Simulation summary

Cs4MgAs2Cl12 (R-3m), +1% biaxial strain in the (10-10) plane | PBEsol (remark: doubtful) | hole mass (harmonic mean over directions) 1.892 m_e